Calculated properties

Formula, Space group, Case, Functional, Remark, Result
HfO2, Pca21, "Zr on Hf's site next to a vacancy of O, charge +1, spin 1/2, on the O site with 3 Hf at a mean 2.10 Å, about C1 symmetry, nucleus: Zr with 6 O at 2.11 to 2.21 Å, part of the defect and with the most spin", DD-PBE0 on HSE06 geometries, the electron may be partly the host's own; the isotropic part lacks core polarization, Zr-91 spin-dipolar hyperfine constant A_dip (A∥ = A_iso + 2A_dip) -15.4 MHz
S_O near the amorphous HfO2/WS2 monolayer heterointerface, -, "0.7 Å from interface 1 in a-HfO2, coordinated by 2 Hf", r2SCAN+rVV10, one site in one model; a metastable level in HSE06; not converged with the cell's size; the same calculation in HSE06 missed its lab check, energy separation from the monolayer WS2 VBM up to the (+2/+1) transition level 0.80 eV
an N vacancy near the interface of pseudomorphic Al0.5Ga0.5N on GaN(0001), -, "4.2 Å into the GaN from interface 1, the Ga face, (0001), of GaN against Al0.5Ga0.5N, at a site bonded to 4 Ga", r2SCAN meta-GGA, one site in one model; shallow levels aren't counted, "q (E_VBM ≤ E_F ≤ E_CBM, GaN) 1 e"
the gas-phase ligand exchange Cu(iPr-amd) + Zn(C2H5)2 → Cu(C2H5) + Zn(iPr-amd)(C2H5), -, "iPr-amd: N,N'-diisopropylacetamidinate", ωB97M-V//ωB97X-D3(BJ), not checked against measurements, reaction Gibbs energy Δ_rG at 200 °C and 1 bar -25.1 kJ/mol; reaction Gibbs energy Δ_rG at 300 °C and 1 bar -24.2 kJ/mol; reaction Gibbs energy Δ_rG at 400 °C and 1 bar -23.2 kJ/mol
α-quartz SiO2, -, "substitutional Ga on the Si site adjacent to substitutional Ge on the Si site (Ga_{Si}–Ge_{Si}), charge +1, spin 1, about C1 symmetry, nucleus: Ga with 4 O at 1.73 to 1.95 Å, part of the defect, 1.95 Å from the atom with the most spin", PBEsol on HSE06 geometries, not a gapped ground state in this method; the isotropic part lacks core polarization, A_iso(⁶⁹Ga) -64.4 MHz; ⁶⁹Ga anisotropic hyperfine parameter b (A∥ = a + 2b) 1.23 MHz
ZB GaAs, -, "substitutional Os on the Ga site (Os_{Ga}), most favourable atomic arrangement for each defect charge", DD-r2SCAN, -, "relaxation volume of the defect with charge 0 -2.1 Å³; lowest (most negative or least positive) strain derivative of the formation energy among defect orientations, (001) biaxial tension, q = 0 -23 meV/%; max. slope of formation energy vs. (001) biaxial tensile strain across orientational variants of the defect, charge 0 29 meV/%; dE_f/dε for uniaxial stress ∥ [110] (ε > 0 in tension, q = 0, min. over orientations) -42 meV/%; dE_f/dε for uniaxial stress ∥ [110] (ε > 0 in tension, q = 0, max. over orientations) 19 meV/%"
C-on-O substitutional defect near the amorphous SiO2/amorphous InGaZnO4 heterointerface, -, 5.4 Å into the a-InGaZnO4 from interface 1, HISS, one site in one model; a metastable level in HSE06; includes a wider rearrangement of the stack; an unsure charge correction; the same calculation in HSE06 missed its lab check, thermodynamic transition level ε(+3/+2) relative to the valence band maximum of amorphous InGaZnO4 2.49 eV
Ga-Zn-O in the amorphous phase (Ga:Zn at. ratio 1:1), -, "O atom (neighbours Ga at 1.75 Å (which has 3 O), Zn at 1.89 Å (4 O), Zn at 1.91 Å (4 O); 3.47 Å from the defect) at an O vacancy (charge +2; the missing O was bonded to 2 Ga and 1 Zn; nearest metals Zn at 2.0 Å, Ga at 2.2 Å, Ga at 2.9 Å, Zn at 3.3 Å and Ga at 3.5 Å)", LAK with a full core hole on r2SCAN geometries, such values missed their lab check; a learned potential made the glass, O K-edge absorption onset shift relative to the same atom without the defect -0.99 eV; defect-induced shift of the same atom's O K-edge absorption centroid 0.02 eV
"hydroxylated wurtzite ZnO(0001), with 5.6 bridging OH per nm²", -, "O atom (bonded to C; accepting an H bond from O) of intact adsorbed acetylacetone (enol), coverage 0.92 per nm²", PBEsol ΔSCF on r2SCAN+rVV10 geometries, "not checked against measurements; the slab has an unscreened polarization field; at best metastable, as a reacted form is lower; a bond of the surface opens", O 1s binding energy shift relative to O bonded to C in gas-phase acetylacetone -2.62 eV
the reaction Co(EtCp)2* + O* → Co(cyclo[C(CHCH3)CHCHCHCH])(EtCp)* + OH* on Co(0001), -, -, RPBE//rev-vdW-DF2, "this method puts whole depositions too far uphill; an adsorbate's ring lies on the surface, and has nearly left its metal", "reaction energy E_rxn, non-interacting separate adsorbates 1.00 eV"
Ru, P63/mmc, "Ir diffusion by exchange with a vacancy, substituting for Ru, as a complex with a vacant Ru site", r2SCAN meta-GGA, this method missed its lab check on differences between solutes, activation energy of diffusion with equilibrium vacancies 5.27 eV; Q at fixed vacancy concentration 2.45 eV
"amorphous multicomponent oxide with In, Ga and Zn cations in a mole ratio of 1:3:6", -, "Zn atom (bonded to 5 O; to 4 O without the defect; 3.44 Å from the defect) at an O vacancy (charge +2; the missing O was bonded to 1 In and 3 Zn; nearest metals Zn at 2.0 Å, Zn at 2.0 Å, In at 2.4 Å, Zn at 2.5 Å and Zn at 2.9 Å)", LAK on r2SCAN geometries, such values missed their lab check; a learned potential made the glass, electric quadrupole interaction constant C_Q(⁶⁷Zn) -17.7 MHz
amorphous In-Ga-Zn oxide (In:Ga:Zn = 4:2:3), -, "In atom (with a share of the trapped electrons; neighbours O at 2.13, 2.20, 2.20 and 2.52 Å; nearest metal In at 2.96 Å; 4.1 Å from the defect) at an O vacancy holding one H (charge -1; as H on metal; the missing O was bonded to 1 In, 1 Ga and 1 Zn; nearest metals Ga at 1.8 Å, Zn at 2.5 Å, In at 2.6 Å, Zn at 3.0 Å and In at 3.5 Å)", r2SCAN meta-GGA, "not checked against measurements; a learned potential made the glass; it may ionize in a larger cell; metals trap two of the electrons, and in HSE06 such forms are almost never as stable as charge +1; without the cell's charged background, about 0.2 eV higher per unit of positive charge; with the core hole its sign may differ", "initial-state chemical shift of the In 1s binding energy from its mean in the defect-free film 0.12 eV; In 1s binding energy shift in the initial-state approximation, relative to the same atom without the defect 0.33 eV"
uncovered (110) face of tungsten, -, "surface W atom (bonded to 10 W, and to Cl and Al of the adsorbate; 0.1 Å above the adsorbate-free surface's top heavy atom) beside the adsorbed product of the step AlCl3 → AlCl2* + Cl*, θ = 0.88 nm⁻²", r2SCAN+rVV10, the product may have lower forms, length of the shortest tungsten–tungsten bond 2.74 angstrom; upper end of the W–W bond-length range 3.21 angstrom; distance from surface W to the bonded Cl atom of the adsorbate 2.55 angstrom; distance from surface W to the bonded Al atom of the adsorbate 2.88 angstrom
SiBr2 on the Mo/Si-terminated (110) surface of tetragonal MoSi2, -, -, optB88-vdW//rev-vdW-DF2, "the same calculation in rev-vdW-DF2 missed its lab check; some starts fell apart, so it may be short-lived", "energy of adsorption (negative = exothermic) -3.01 eV; E_form (ref. HBr(g), SiH4(g), H2(g)) -3.28 eV"
nitrogen vacancy near the Si3N4/Si(111) interface, -, "2.4 Å from interface 1 in a-Si3N4, coordinated by 3 Si", r2SCAN meta-GGA, one site in one model; one charge is only metastable; the defect moves or rebonds away from this site; the same calculation in HSE06 missed its lab check, "E_t − E_v (+1/-1), Si 0.85 eV; E_t − E_v (0/-1), Si -0.43 eV"
"amorphous multicomponent oxide with In, Ga and Zn cations in a mole ratio of 2:1:1", -, "O atom (bonded to 1 In, 2 Ga and 1 Zn; 3.44 Å from the defect) at an O vacancy with one H 3.1 Å away (charge -1; as H on metal; the missing O was bonded to 1 Ga and 2 Zn; the metals nearest to the vacant site are Zn at 1.6 Å, Ga at 1.6 Å, Zn at 2.2 Å, Zn at 2.6 Å and In at 3.3 Å)", r2SCAN meta-GGA, "not checked against measurements; a learned potential made the glass; the structure isn't a minimum in HSE06; it may ionize in a larger cell; metals trap two of the electrons, and in HSE06 such forms are almost never as stable as charge +1; without the cell's charged background, about 0.2 eV higher per unit of positive charge; with the core hole its sign may differ", "initial-state chemical shift of the O 1s binding energy from its mean in the defect-free film 0.06 eV; O 1s binding energy shift in the initial-state approximation, relative to the same atom without the defect -0.12 eV"
interstitial Ge in amorphous Ta75Si25, -, "optimized from starting points in the largest free-volume pockets, avg. over sites", r2SCAN meta-GGA, a learned potential made the glass, "QTAIM charge of Ge at the saddle point of the hop with the smallest migration barrier -1.01 e; Bader atomic volume of Ge at the saddle point of the lowest-barrier jump 17.7 Å³; local moment on the Ge atom at the top of the lowest migration barrier 0 Bohr magnetons; d_min(Ge–X), X = any atom, at the lowest-energy-barrier saddle point 2.44 angstrom"
In-Ga-O in the amorphous phase (In:Ga at. ratio 1:5), -, "In atom (with a share of the trapped electrons; neighbours O at 2.15, 2.16, 2.19 and 2.27 Å; nearest metal Ga at 2.65 Å; 1.77 Å from the defect) at an O vacancy holding one H (charge -1; as H on metal; the missing O was bonded to 1 In and 2 Ga; nearest metals Ga at 1.7 Å, In at 1.8 Å, Ga at 2.2 Å, Ga at 3.2 Å and Ga at 3.3 Å)", r2SCAN meta-GGA, "a learned potential made the glass; metals trap two of the electrons, and in HSE06 such forms are almost never as stable as charge +1", "gain ΔN_s in sphere-integrated s-state occupation, referenced to the same atom in the defect-free system 0.13"
ZnInGaO4, R3m, "substitutional B on the Ga site (B_{Ga}), ordered model, q = +2, B relaxed off-site, without phonon–carrier scattering, n_def = 1×10²⁰ cm⁻³", HSE06 (partly with r2SCAN force constants) + T-matrix and Boltzmann transport, "the same calculation in r2SCAN missed its lab check on dopants that give free carriers; the defect's scattering is probably a little low; the real, disordered material conducts heat much less well", average phonon-defect scattering rate at 0.5 THz due to force-constant changes only 0.099 ns⁻¹; average phonon-defect scattering rate at 2 THz due to force-constant changes only 62 ns⁻¹; average phonon-defect scattering rate at 4 THz due to force-constant changes only 100 ns⁻¹
amorphous In-Ga-Zn oxide (In:Ga:Zn = 2:1:3), -, "O atom (bonded to 1 In, 1 Ga and 1 Zn; 3.76 Å from the defect) at interstitial H (charge +1; as a hydroxyl; nearest metals Zn at 2.4 Å, In at 2.7 Å, In at 2.7 Å, Zn at 2.9 Å and Zn at 3.0 Å)", r2SCAN meta-GGA, such values missed their lab check; a learned potential made the glass, C_Q (e²qQ/h) of ¹⁷O 5.15 MHz; η_Q 0.21
polar orthorhombic (Pca21) HfO2 with Se on 3.12% of the anion sites, -, "zero external stress, Hf32O62Se2 periodic cell, one domain, index 1 for the long axis and 3 for the polar axis, pointing along P relative to fluorite", r2SCAN+rVV10, not checked against measurements, elastic constant C44 65 GPa; elastic constant C55 93 GPa; elastic constant C66 135 GPa
OH-terminated anatase TiO2(001) (4.7 terminal OH nm⁻²), -, "C atom (in C11H19O2Ti; bonded to 3 H and C; 4.4 Å above the adsorbate-free surface's top heavy atom; one of 3 alike) of the adsorbed product of the step O-Ti(C5Me5)(OMe)2* + H2O → O-Ti(C5Me5)(OH)(OMe)* + MeOH (earlier: Ti(C5Me5)(OMe)3 binds at O-H and loses OMe as MeOH), θ = 0.78 nm⁻²", HSE06 ΔSCF on r2SCAN+rVV10 geometries, not checked against measurements; the real surface's full reconstruction is left out; the product may have lower forms, core-level C 1s binding-energy shift (relative to C bonded to 3 H and C in gaseous Ti(C5Me5)(OMe)3) 0.96 eV
single tin adatom on a bare GaN(10-10) surface, -, -, rev-vdW-DF2, the same calculation in r2SCAN+rVV10 missed its lab check on barriers; assumes that the spin changes freely along the path, "lowest hopping diffusion barrier 0.380 eV; activation energy for surface diffusion by hopping, second-lowest-barrier direction 1.451 eV"
"Hf hopping along the Ir/TiN coincidence interface (Ir(111) ∥ TiN(111), Ti-terminated)", -, "lattices matched 16:13 by surface cells, in-plane rotation 13.9°, TiN lattice strained to fit by 0.8% and 0.8%", DFT (PBEsol), "the same calculation in r2SCAN missed its lab check; an idealized interface; metastable, as the host can rebuild around the defect", "segregation energy, E_seg, with respect to the most stable bulk site in Ir (negative for attraction) -0.01 eV"
alpha-Al2O3, R-3c, "Hf on Al's site next to interstitial H, net spin 1 μB at charge +1 and 0 μB at charge 0", DD-r2SCAN + one-dimensional multiphonon theory with HSE06 coupling, "one charge is never the lowest (negative U); such values missed their lab check badly, and real capture can be far faster", "direct multiphonon-emission cross section for valence-band hole capture at 300 K, q = 0 1.1e-21 cm²"
"Ga_Si in TiSi(210) (Si/Ti-terminated, site depth 5.0 Å)", -, axes b < c < a, rev-vdW-DF2, -, Δz of Ga from the topmost clean-surface atoms (positive outward) -4.97 angstrom; deviation of the gallium atom from the regular lattice position 0.05 angstrom; distance between Ga and the closest Si atom 2.43 angstrom; distance between Ga and the closest Ti atom 2.57 angstrom; net charge on gallium (Bader partitioning) -0.89 e; maximum atomic displacement d_max in the host 0.07 angstrom
CH3OH(ads) → CH3O(ads) + H(ads) on Mo(110) at a CO precoverage of 12.5 nm⁻², -, supercell area of 1.12 nm², harmonic transition-state theory on r2SCAN+rVV10//rev-vdW-DF2, the same calculation in rev-vdW-DF2 missed its lab check on clean surfaces' barriers; any barrier to entering the layer is left out, decadic logarithm of the reactive sticking coefficient at 300 °C in the absence of blocking by the layer -0.8
elementary step HCOOH(ad) → HCOO(ad) + H(ad) on acac-modified Ir(211) (ligand density 1.6 nm⁻²), -, "1.82 nm² cell, acac: acetylacetonate", RPBE//rev-vdW-DF2, "the layer has a lower arrangement that the search missed; counts from the reactant's rearranged layer; the top may be too high, as its layer is in a higher form than the reactant's; the search may have missed a lower arrangement of the layer; any barrier to entering the layer is left out", apparent activation energy relative to the gas-phase reactant -0.05 eV
amorphous phase of GeSe, -, "reaction Ge-Se + H2 → Ge-H + H-Se of one molecule with one Ge-Se bond, representative scissile bond of 2.52 Å, attacked Ge center 3-fold coordinated by Se, departing Se 2-fold by Ge with a bond angle of 109°", PBE0-D3(BJ) on r2SCAN+rVV10 geometries, a learned potential made the glass; the attacked bond doesn't fully break, theoretical Γ-point band gap of the cell at the transition state 2.02 eV; theoretical cell bandgap at the Γ point after the reaction 1.94 eV
abstraction Al(CH3CH(CH3)O)(CH3)2 + Br → Al(CH3C(CH3)O)(CH3)2 + HBr in the gas phase, -, -, ωB97X-D3(BJ), -, "q_Al (Hirshfeld, product 1) 0.62 e; length of the new bromine–hydrogen bond in the second reaction product 1.42 angstrom; Mayer's bond order for the new bromine-hydrogen bond in the second-listed product 0.99; Hirshfeld (stockholder) charge on the second product's Br atom -0.10 e"
"near-interfacial V_O defect with one S atom added, a-HfO2 on a-SiO2", -, 1.2 Å into the a-HfO2 from interface 1, r2SCAN meta-GGA, one site in one model; a nearby site is lower; a lower state of another sort isn't counted; a lower structure may be missing; includes a wider rearrangement of the stack; not checked against measurements, "sulfur binding energy (positive when bound, relative to the free atom) for a charge-conserving reaction at q = +2 2.48 eV; binding energy of S relative to a free S atom (positive if bound), Fermi level at midgap of amorphous HfO2 4.60 eV"